First-principles data

According to r2SCAN on HSE06 geometries, magnesium on the silicon site next to gallium on the silicon site in 4H-SiC (4H polytype, charge 0, spin 3/2, on the hexagonal site of Si and the quasi-cubic site of Si, about Cs symmetry) has a spin population summed over all C atoms of 2.78 electrons, a spin population summed over all Ga atoms of 0.01 electrons, a spin population summed over all Mg atoms of 0.14 electrons and a spin population summed over all Si atoms of 0.07 electrons.
At the PBEsol on HSE06 geometries level, silicon at a substitutional site next to magnesium at a substitutional site in cubic diamond (C) (charge +1, spin 1/2, about Cs symmetry) (remark: probably depends on the cell's size) shows a spin population summed over all C atoms of 0.97 electrons, a spin population summed over all Mg atoms of 0.02 electrons and a spin population summed over all Si atoms of 0.01 electrons.
At the r2SCAN on HSE06 geometries level, magnesium on the zirconium site next to carbon on the oxygen site in baddeleyite (ZrO2) (charge 0, spin 1, on the O site with 3 Zr at a mean 2.09 Å, about C1 symmetry) shows a spin population summed over all C atoms of 1.18 electrons, a spin population summed over all Mg atoms of 0.02 electrons, a spin population summed over all O atoms of 0.52 electrons and a spin population summed over all Zr atoms of 0.28 electrons.
According to DFT-HSE06, lanthanum on the hafnium site next to carbon on the oxygen site in baddeleyite-type HfO2 (charge +2, spin 1/2, on the O site with 3 Hf at a mean 2.08 Å, about C1 symmetry) has a spin population summed over all C atoms of 0.62 electrons, a spin population summed over all Hf atoms of 0.08 electrons, a spin population summed over all La atoms of 0.01 electrons and a spin population summed over all O atoms of 0.28 electrons.